DFT results

We ran PBEsol+SOC on cubic Co1 V1 (Pm-3m) and found that its density of states within about 0.2 eV of the Fermi level is 1.096 states/eV per atom, its largest spin moment on one atom is 1.178 μB and its largest orbital moment on one atom, in size is 0.037 μB.

When tetragonal Al2 Mo1 Pt1 (P4/mmm) is calculated with PBEsol, the density of states within about 0.2 eV of the Fermi level is 0.660 states/eV per atom, the mean Fermi velocity is 3.665 10⁵ m/s, the Poisson's ratio (Hill average) is 0.345, the longitudinal speed of sound in a polycrystal is 5.351 km/s, the transverse speed of sound in a polycrystal is 2.601 km/s and the elastic Debye temperature is 357.3 K.